First-principles data

| Compound | Symmetry | Case | observed | Method | Result |
|---|---|---|---|---|---|
| trigonal Cd3ZnS3Te | P3m1 | Au substitutional on Zn, site fraction 1/4 | - | r2SCAN | lattice constant a 4.196 Å; cell parameter along the c axis 13.91 Å; ⟨d⟩ from the doped site to its 4 NNs 2.753 Å; relative change in volume per atom 0.621 % |
| chalcopyrite CuGaS2 | - | Ti substitutional on Ga, 10% Ti substitution | - | HSE06 | lattice constant a 5.359 Å; cell parameter along the c axis 10.62 Å; ⟨d⟩ from the doped site to its 4 NNs 2.359 Å; relative change in volume per atom 0.590 % |
| LaCoZn | P-62m | - | - | r2SCAN | lattice constant a 7.121 Å; cell parameter along the c axis 3.906 Å; mass density 7.646 g/cm^3; ⟨dNN⟩ 2.714 Å; shortest interatomic contact 2.516 Å |
| Li2SiS3 | Imm2 | - | Li2SiS3 (equilibrium orthorhombic, Cmc21): density 1.97 g/cm³ (calculated from lattice parameters) | PBEsol | lattice constant a 3.575 Å; lattice parameter b 11.35 Å; cell parameter along the c axis 5.673 Å; mass density 1.994 g/cm^3; ⟨dNN⟩ 2.204 Å; average distance from Si to its 4 nearest neighbors 2.167 Å |
| LaPtGe3 | I4mm | Hf substituting for La, 1 in 5 | - | PBEsol | lattice constant a 4.515 Å; cell parameter along the c axis 9.691 Å; ⟨d⟩ from the doped site to its 17 NNs 3.395 Å; relative change in volume per atom -0.578 % |
| trigonal Sb2Te3 | P-3m1 | - | Sb2Te3 (R-3m): density 6.5 g/cm³ (300 K) | r2SCAN+D3(BJ) | lattice constant a 4.264 Å; cell parameter along the c axis 10.59 Å; mass density 6.241 g/cm^3; ⟨dNN⟩ 3.027 Å; average distance from Sb to its 6 nearest neighbors 3.077 Å |
| tetragonal TiRh2Si | I4/mmm | - | - | r2SCAN | lattice constant a 3.933 Å; cell parameter along the c axis 7.029 Å; mass density 8.606 g/cm^3; ⟨dNN⟩ 2.637 Å; shortest interatomic contact 2.637 Å |
| trigonal HfZrCS | P-3m1 | Se substitutional on S, site fraction 1/8 | - | r2SCAN | lattice constant a 3.410 Å; cell parameter along the c axis 12.16 Å; ⟨d⟩ from the doped site to its 6 NNs 2.724 Å; relative change in volume per atom 0.842 % |
| orthorhombic Ba2CuZn3Sn4 | C222 | Ge substitutional on Sn (site 1 of 3), site fraction 1/12 | - | r2SCAN | lattice constant a 6.659 Å; lattice parameter b 6.667 Å; cell parameter along the c axis 11.15 Å; ⟨d⟩ from the doped site to its 4 NNs 2.701 Å; relative change in volume per atom -1.163 % |
| Ag4Cu3Al | R3m | Pd substituting for Ag (site 1 of 4), 1 in 16 | - | r2SCAN | lattice constant a 2.800 Å; cell parameter along the c axis 52.60 Å; ⟨d⟩ from the doped site to its 12 NNs 2.789 Å; relative change in volume per atom -0.594 % |
| ZrNbGa | I4/mmm | Cd substituting for Ga, 1 in 10 | - | r2SCAN | lattice constant a 3.868 Å; cell parameter along the c axis 15.31 Å; ⟨d⟩ from the doped site to its 9 NNs 2.916 Å; relative change in volume per atom 1.129 % |
| rhombohedral CoPd3 | R-3m | - | - | PBEsol | lattice constant a 2.698 Å; cell parameter along the c axis 26.05 Å; mass density 11.47 g/cm^3; ⟨dNN⟩ 2.600 Å; shortest interatomic contact 2.567 Å |